First-principles data

With r2SCAN+rVV10, we obtain for the reaction Si-O + H2O → Si-OH + H-O of one molecule with one Si-O bond in BPSG with an atomic ratio B:P:Si = 3:2:14 (modeled as Si28B6P4O75) (single site chosen for low TS energy, bond length: 1.66 Å, attacked Si coordination: 4 O, leaving O coordination: 1 P + 1 Si, bond angle at that O: 123°) (remark: the glass is a bond-switching model; other bonds change too; the molecule splits at another bond first) a zero-point correction to the reaction energy (from the free gas and the empty glass) of 0.10 eV. Calculations on the reaction Hf(NEtMe)4 → Hf(NEtMe)3* + NEtMe* (dissociative adsorption) on bare Si(100), with buckled dimers (p(2×2)) (in-plane supercell area 1.18 nm²) with r2SCAN+rVV10 (remark: other bonds change too) yield a zero-point correction to the reaction energy (from the separated reactants to the product) of 0.07 eV. Calculations on the etch step HF(g) → F (on 1 Al) + H (on 1 N) (HF splitting its H-F bond, starting over Al and N) on bare (10-10) surface of AlN (A_cell = 0.93 nm²) with r2SCAN+rVV10 yield a zero-point correction to the reaction energy (from the separated reactants to the product) of 0.12 eV. Calculations on the reaction O-H* + O-MoO2Cl* → (O)2MoO2* + HCl (later ligand exchange; following O-H* + MoO2Cl2 → O-MoO2Cl* + HCl; the grafted Mo is bonded to two O of the surface) on hydroxylated monoclinic-phase HfO2 (-111), OH site density 2.3 per nm² terminal plus 2.3 per nm² bridging (in-plane supercell area 1.31 nm²) with r2SCAN+rVV10 yield a zero-point correction to the reaction energy (to the separated products) of -0.16 eV. With r2SCAN+rVV10, we obtain for the reaction SiH2* → SiH* + H* (decomposition of an adsorbed fragment; the group's H moves to a surface Si atom that is two bonds from its site) bridging the two atoms of one dimer (Ge and Ge) on otherwise adsorbate-free Si(001)-(2×1) (in-plane supercell area 2.36 nm²) (remark: the path was followed in a higher electronic state) a zero-point correction to the reaction energy of -0.02 eV. With r2SCAN+rVV10, we obtain for the reaction NH3(g) + H* → NH2* + H2(g) (exchange with a surface group; the two bonds swap partners) at a surface C atom at a step's edge on bilayer-stepped 4H-SiC(0001):H surface (in-plane supercell area 2.62 nm²) a zero-point correction to the reaction energy (from the separated reactants to the separated products) of -0.20 eV. With r2SCAN+rVV10, we obtain for the reaction Si-N + HBr → Si-Br + H-N of one molecule with one Si-N bond in glassy Si2N2O (at one Si–N bond (1.73 Å) chosen for its low-lying transition state, where the attacked Si has 1 O and 3 N neighbors and the leaving N has 3 Si, at 93° and 156° to the bond) (remark: a learned potential made the glass; the attacked bond doesn't fully break) a zero-point correction to the reaction energy (from the free gas and the empty glass) of 0.18 eV. Calculations on the reaction Y-O + H2O → Y-OH + H-O of one molecule with one Y-O bond in glassy Y2Si2O7 (at one 2.26 Å bond picked for a low product, with the attacked Y bonded to 8 O, and the leaving O to 1 Si and 2 Y at angles of 98° and 141° to the bond) with r2SCAN+rVV10 (remark: a learned potential made the glass; other bonds change too; the attacked bond doesn't fully break) yield a zero-point correction to the reaction energy (from the free gas and the empty glass) of 0.10 eV. With r2SCAN+rVV10, we obtain for the ligand transfer F* + Si(CH3)4 → CH3* + SiF(CH3)3, which hands CH3 to a top Al atom (originally bonded to 3 O and 3 F) on fluorinated α-Al2O3(0001), with 15.3 F per nm² (1.37 nm² cell) (remark: a surface atom is also pulled from its site; the product has a lower form) a zero-point correction to the reaction energy (from the separated reactants to the separated products) of -0.04 eV. With r2SCAN+rVV10, we obtain for the etch step *TiCl + *Cl → TiCl2(g) (the Ti is an adatom, and takes Cl from the terrace) on Ti(0001) with 5.1 Cl per nm² on its terrace (1.19 nm² cell) (remark: r2SCAN+rVV10's magnetism here may be an artefact; the open-shell product is less sure) a zero-point correction to the reaction energy (to the separated products) of -0.04 eV. With r2SCAN+rVV10, we obtain for the ligand transfer F* + Sn(acac)2 → acac* + SnF(acac), which hands acac to a top Si atom (originally bonded to 3 N and 1 F) on β-Si3N4(0001) surface terminated with 6.0 F and 6.0 NH per nm² (1.50 nm² slab cell) (remark: the product has a lower form) a zero-point correction to the reaction energy (from the separated reactants to the separated products) of -0.02 eV. Calculations on the reaction SiH3* + H* → SiH2* + H2(g) (elimination from an adsorbed fragment; the group's H leaves with the other site's H) at two bonded surface atoms (Ge-SiH3 and Ge-H) on otherwise H-covered Ge(110) (1.36 nm² cell) with r2SCAN+rVV10 (remark: other bonds change too) yield a zero-point correction to the reaction energy (to the separated products) of -0.13 eV. With r2SCAN+rVV10, we obtain for the reaction HCl(g) → Cl* + H* (dissociative adsorption; Cl goes to the Ga adatom and H to the N rest atom) at an adatom and the nearest rest atom (bare Ga and bare N) on Ga-adatom-stabilized clean GaN(000-1)-(2×2) surface (in-plane supercell area 1.05 nm²) a zero-point correction to the reaction energy (from the separated reactants to the product) of 0.18 eV.